Computed values

At the PBEsol + dilute-defect thermodynamics level, orthorhombic yttrium monosilicide [Cmcm, #63] (0.2 at.% excess Y) (remark: the same calculation in r2SCAN missed its lab check on diffusion in compounds) shows a sum of effective formation and migration energies for Y interstitial diffusion along b at 300 °C of 5.98 eV.